{"formula": "tetragonal K2MgCdSb2", "sg": "P-4m2", "case": "121Sb Mössbauer spectroscopy", "xc": "r2SCAN+rVV10", "isomer shift at Sb nuclei (InSb standard) [mm/s]": 0.85, "electric quadrupole interaction parameter eQV_zz for antimony [mm/s]": 4.49, "zz component of the Sb electric-field-gradient tensor in its principal axis system [×10²¹ V/m²]": -10.3, "antimony electric field gradient (EFG) asymmetry parameter": 0.64}
{"formula": "rhombohedral FeSbO2", "sg": "R-3m", "case": "121Sb Mössbauer spectroscopy", "xc": "r2SCAN meta-GGA", "isomer shift at Sb nuclei (InSb standard) [mm/s]": -4.65, "electric quadrupole interaction parameter eQV_zz for antimony [mm/s]": -11.49, "zz component of the Sb electric-field-gradient tensor in its principal axis system [×10²¹ V/m²]": 26.2, "antimony electric field gradient (EFG) asymmetry parameter": 0.00}
{"formula": "Ca2LaSbO6", "sg": "P21/c", "case": "121Sb Mössbauer spectrum", "xc": "r2SCAN meta-GGA", "isomer shift at Sb nuclei (InSb standard) [mm/s]": 8.09, "electric quadrupole interaction parameter eQV_zz for antimony [mm/s]": 1.21, "zz component of the Sb electric-field-gradient tensor in its principal axis system [×10²¹ V/m²]": -2.75, "antimony electric field gradient (EFG) asymmetry parameter": 0.79}
{"formula": "hexagonal Ti4GaC2Sb", "sg": "P-6m2", "case": "121Sb Mössbauer spectroscopy", "xc": "r2SCAN meta-GGA", "isomer shift at Sb nuclei (InSb standard) [mm/s]": -0.19, "electric quadrupole interaction parameter eQV_zz for antimony [mm/s]": 11.69, "zz component of the Sb electric-field-gradient tensor in its principal axis system [×10²¹ V/m²]": -26.7, "antimony electric field gradient (EFG) asymmetry parameter": 0.00}
{"formula": "cubic ScNi4Sb", "sg": "F-43m", "case": "121Sb Mössbauer spectroscopy", "xc": "r2SCAN meta-GGA", "isomer shift at Sb nuclei (InSb standard) [mm/s]": 1.63, "electric quadrupole interaction parameter eQV_zz for antimony [mm/s]": -0.34, "zz component of the Sb electric-field-gradient tensor in its principal axis system [×10²¹ V/m²]": 0.77, "antimony electric field gradient (EFG) asymmetry parameter": 0.00}
{"formula": "orthorhombic Au14InSb", "sg": "Amm2", "case": "121Sb Mössbauer spectroscopy", "xc": "r2SCAN meta-GGA", "isomer shift at Sb nuclei (InSb standard) [mm/s]": -3.21, "electric quadrupole interaction parameter eQV_zz for antimony [mm/s]": -1.55, "zz component of the Sb electric-field-gradient tensor in its principal axis system [×10²¹ V/m²]": 3.53, "antimony electric field gradient (EFG) asymmetry parameter": 0.06}
{"formula": "tetragonal CrTiSbO6", "sg": "P4_2nm", "case": "121Sb Mössbauer spectroscopy", "xc": "r2SCAN meta-GGA", "isomer shift at Sb nuclei (InSb standard) [mm/s]": 8.06, "electric quadrupole interaction parameter eQV_zz for antimony [mm/s]": 2.26, "zz component of the Sb electric-field-gradient tensor in its principal axis system [×10²¹ V/m²]": -5.15, "antimony electric field gradient (EFG) asymmetry parameter": 0.35}
{"formula": "La6SbO12", "sg": "R-3", "case": "121Sb Mössbauer spectrum", "xc": "r2SCAN meta-GGA", "isomer shift at Sb nuclei (InSb standard) [mm/s]": 7.55, "electric quadrupole interaction parameter eQV_zz for antimony [mm/s]": -2.39, "zz component of the Sb electric-field-gradient tensor in its principal axis system [×10²¹ V/m²]": 5.44, "antimony electric field gradient (EFG) asymmetry parameter": 0.00}
{"formula": "rhombohedral SrPt4ZnSb", "sg": "R-3", "case": "121Sb Mössbauer spectroscopy", "xc": "r2SCAN meta-GGA", "isomer shift at Sb nuclei (InSb standard) [mm/s]": 0.27, "electric quadrupole interaction parameter eQV_zz for antimony [mm/s]": 13.41, "zz component of the Sb electric-field-gradient tensor in its principal axis system [×10²¹ V/m²]": -30.6, "antimony electric field gradient (EFG) asymmetry parameter": 0.00}
{"formula": "monoclinic Ca2CoSbO6", "sg": "P2_1/c", "case": "121Sb Mössbauer spectroscopy", "xc": "r2SCAN meta-GGA", "isomer shift at Sb nuclei (InSb standard) [mm/s]": 7.92, "antimony electric field gradient (EFG) asymmetry parameter": 0.30}
{"formula": "hexagonal Zr6CoSb2", "sg": "P-62m", "case": "121Sb Mössbauer spectroscopy", "xc": "r2SCAN meta-GGA", "isomer shift at Sb nuclei (InSb standard) [mm/s]": 2.10, "electric quadrupole interaction parameter eQV_zz for antimony [mm/s]": -0.25, "zz component of the Sb electric-field-gradient tensor in its principal axis system [×10²¹ V/m²]": 0.57, "antimony electric field gradient (EFG) asymmetry parameter": 0.00}
{"formula": "Sc4InC2Sb", "sg": "P-6m2", "case": "121Sb Mössbauer spectrum", "xc": "r2SCAN meta-GGA", "isomer shift at Sb nuclei (InSb standard) [mm/s]": -0.74, "electric quadrupole interaction parameter eQV_zz for antimony [mm/s]": 15.37, "zz component of the Sb electric-field-gradient tensor in its principal axis system [×10²¹ V/m²]": -35.1, "antimony electric field gradient (EFG) asymmetry parameter": 0.00}
{"formula": "Tl3Sb2AsTe6", "sg": "C2/m", "case": "121Sb Mössbauer spectrum", "xc": "r2SCAN+rVV10", "isomer shift at Sb nuclei (InSb standard) [mm/s]": -6.70, "electric quadrupole interaction parameter eQV_zz for antimony [mm/s]": 0.55, "zz component of the Sb electric-field-gradient tensor in its principal axis system [×10²¹ V/m²]": -1.26, "antimony electric field gradient (EFG) asymmetry parameter": 0.16}
{"formula": "tetragonal AgIn2SbTe2", "sg": "I-4m2", "case": "121Sb Mössbauer spectroscopy", "xc": "r2SCAN+rVV10", "isomer shift at Sb nuclei (InSb standard) [mm/s]": 0.44, "electric quadrupole interaction parameter eQV_zz for antimony [mm/s]": -0.45, "zz component of the Sb electric-field-gradient tensor in its principal axis system [×10²¹ V/m²]": 1.03, "antimony electric field gradient (EFG) asymmetry parameter": 0.00}
{"formula": "monoclinic Pd8InSb2", "sg": "Cm", "case": "121Sb Mössbauer spectroscopy", "xc": "r2SCAN meta-GGA", "isomer shift at Sb nuclei (InSb standard) [mm/s]": 1.98, "electric quadrupole interaction parameter eQV_zz for antimony [mm/s]": 2.73, "zz component of the Sb electric-field-gradient tensor in its principal axis system [×10²¹ V/m²]": -6.23, "antimony electric field gradient (EFG) asymmetry parameter": 0.49}
{"formula": "monoclinic Sb2Te2O7", "sg": "C2/m", "case": "121Sb Mössbauer spectroscopy", "xc": "r2SCAN+rVV10", "isomer shift at Sb nuclei (InSb standard) [mm/s]": -6.00, "electric quadrupole interaction parameter eQV_zz for antimony [mm/s]": 17.58, "zz component of the Sb electric-field-gradient tensor in its principal axis system [×10²¹ V/m²]": -40.1, "antimony electric field gradient (EFG) asymmetry parameter": 0.34}